DFT results

Sr3ZnTa2O9 [P-3m1]; DFT-LDA (remark: doubtful: it includes the strain energy of another functional's geometry); formation energy per atom -3.2 eV per atom
Au2AsPO8 [C2]; N12 (remark: doubtful: it relaxed to a cell whose proportions differ from the given one's by over 8%); formation energy per atom -1.0 eV per atom